First-principles data

compound, space group, method, theoretical electronic band gap [eV]
Ti2ReCo, Fm-3m, DFT-r2SCAN, 0.00